Simulation summary

With CCSD(T)//ωB97X-D3(BJ), we obtain for the gas-phase dissociative ionization e⁻ + BMe(OtBu) → BMe + OtBu⁺ (rearranged) + 2 e⁻ (remark: not checked against measurements) a 0 K thermochemical threshold energy of 10.60 eV.
With B2GP-PLYP-D3(BJ)//ωB97X-D3(BJ), we obtain for the gas-phase DEA reaction SbOBr + e⁻ → SbBr + O⁻ (remark: not checked against measurements) a 0 K thermochemical threshold energy of 3.10 eV.